Calculated properties

HSE06 hybrid DFT gives a Co dopant on a Ti site in antiferrodistortive STO (charge -1, spin 2, about C1 symmetry, nucleus: Ti with 6 O at 1.88 to 2.05 Å, 3.89 Å from the atom with the most spin) (remark: hardly checked against measurements for such a metal; the ground state is unsure; some of the distortion may be the host's own) a ⁴⁷Ti hyperfine matrix eigenvalue with the smallest absolute value of -0.56 MHz, a ⁴⁷Ti principal hyperfine coupling constant (intermediate in magnitude) of -0.57 MHz, a ⁴⁷Ti principal hyperfine coupling constant (largest in magnitude) of -1.62 MHz and a core contribution to A$_{iso}$(⁴⁷Ti) of 0.11 MHz.